r2SCAN on HSE06 geometries gives N_{O} in tetragonal rutile SnO2 (charge +2, spin 1/2, about C1 symmetry, nucleus: Sn with 5 O at 1.94 to 2.44 Å and 1 N at 2.06 Å, 2.06 Å from the atom with the most spin) (remark: this charge is never the stable one; the isotropic part lacks core polarization) an a_iso(¹¹⁹Sn) of 363 MHz and an axial component b of the tin-119 hyperfine tensor (A∥ = A_iso + 2b) of 4.99 MHz.